DFT results

## Rb2CdSiTe4 (I-42m)
DFT-r2SCAN results
electron effective mass: 0.40 mₑ

## Mg2Cd2TeSe3 (Pm)
DFT-r2SCAN results
electron effective mass: 0.16 mₑ

## orthorhombic silver aluminium telluride (AgAlTe₂) (Pna2₁)
TM results
electron effective mass: 0.14 mₑ

## orthorhombic carbon disulphide (CS₂) (Cmce), external pressure of 0.5 GPa
rVV10 results
electron effective mass: 0.81 mₑ

## rhombohedral LiLa₂FeO₆ (R3̄), uniaxial strain ε = +0.75% along [0001]
DFT-HSE06 results
remark: not the ground state
electron effective mass: 1.59 mₑ

## hexagonal scandium trifluoride (ScF₃) (P6₃/mmc), at the lattice parameters of YF₃
DFT-HSE06 results
remark: doubtful
electron effective mass: 4.51 mₑ

## monoclinic Ba₂SnTe₃ (C2/c), +1.5% biaxial strain parallel to (001)
DFT-r2SCAN results
remark: doubtful
electron effective mass: 0.34 mₑ

## tetragonal AgHg₂GaTe₄ (I4̄2m)
DFT-r2SCAN results
remark: doubtful: the gap is so narrow that the bands may be inverted
electron effective mass: 0.02 mₑ

## SiO2 (Cc)
DFT-HSE06 results
electron effective mass: 0.57 mₑ
measured: SiO2 (amorphous): electron mass 0.5 m_e (film, tunnelling effective mass, thermally grown thin oxide, Fowler-Nordheim tunnelling)

## monoclinic Li₄CdN₂ (C2/m), -2.4% biaxial strain parallel to (0001)
DFT-PBEsol results
remark: doubtful
electron effective mass: 0.61 mₑ

## triclinic C₆H₄S₄ (P1̄), external pressure of 3 GPa
rVV10 results
remark: doubtful
electron effective mass: 2.30 mₑ

## r-BN (R3m), +4.5% shear strain between [1-100] and [11-20]
rVV10 results
electron effective mass: 0.50 mₑ

## trigonal bismuth(III) telluride (Bi₂Te₃) (P3̄m1), -1% biaxial strain parallel to (0001)
PBEsol+D3(BJ) results
electron effective mass: 0.11 mₑ
measured: unstrained Bi2Te3 (tetradymite, R-3m): electron mass 0.58 m_e (density-of-states)

## tetragonal AgCuBi₂O₂S₂ (P4̄m2)
HSE06+D3(BJ) results
electron effective mass: 0.29 mₑ

## Cs2HgSe2 (C2/m)
DFT-r2SCAN results
electron effective mass: 0.41 mₑ

## monoclinic C₂Cl₃N (P2₁/c), external pressure of 1.5 GPa
GAM results
electron effective mass: 1.58 mₑ

## trigonal CaZn₇O₈ (P3m1)
DFT-PBEsol results
electron effective mass: 0.18 mₑ

## trigonal PbCd₂S₃ (P3m1)
GLLB-SC results
electron effective mass: 0.35 mₑ

## C-type lutetium pyrosilicate
WC results
electron effective mass: 0.47 mₑ

## monoclinic TlAsP₂S₆ (P2₁)
DFT-r2SCAN results
remark: doubtful
electron effective mass: 0.59 mₑ

## Ga3AlN4 (P3m1), +1.6% uniaxial strain along [0001]
DFT-PBEsol results
electron effective mass: 0.20 mₑ

## tetragonal SnHgZn₂S₄ (I4̄2m), -1% biaxial strain parallel to (001)
DFT-HSE06 results
remark: doubtful
electron effective mass: 0.83 mₑ

## trigonal SrCa₂N₂ (P3̄m1)
DFT-PBEsol results
electron effective mass: 0.26 mₑ

## trigonal Sr₂TeI₂ (P3̄m1)
r2SCAN+D3(BJ) results
electron effective mass: 0.50 mₑ

## Ge2SnS2Te (P3m1)
TASK results
electron effective mass: 0.23 mₑ

## orthorhombic Li₂HgSnS₂Se₂ (Fmm2)
revTPSS results
electron effective mass: 0.18 mₑ

## orthorhombic K₂SI₃Br₃ (Fmm2)
DFT-PBEsol results
electron effective mass: 0.22 mₑ

## hexagonal BaAlBO₃F₂ (P6₃/m), external pressure of 4 GPa
LMBJ results
electron effective mass: 1.19 mₑ

## C4H5N3O2 (P1), +3% uniaxial strain along [100], other dimensions held
r2SCAN+rVV10 results
remark: doubtful
electron effective mass: 2.60 mₑ

## RbBeP (P63/mmc)
DFT (LDA) results
electron effective mass: 0.31 mₑ

## orthorhombic carbon dioxide (CO₂) (Pbcn)
vdW-DF2 results
electron effective mass: 0.87 mₑ

## monoclinic La₄SeS₃O₄ (Cm), external pressure of 2 GPa
LAK results
electron effective mass: 0.60 mₑ